First-principles data

clean (110) facet of W, full inhibitor layer of (dimethylamino)dimethyl(3,3,3-trifluoropropyl)silane (bound by SiMe2(C2H4CF3)(NMe2) → SiC6H13NF3* + CH3*), 1.48 nm² surface unit cell, packing density 1.3 molecules/nm² by r2SCAN+rVV10 (remark: this form may be reached only by further steps) -> average Si-W distance in the surface bonds 2.72 Å, average N-W distance in the surface bonds 2.27 Å, mean charge of a molecule's largest adsorbed fragment from Bader analysis -0.40 e, Δμ per cell vs. the uninhibited surface (positive for positive end outward) 0.79 e Å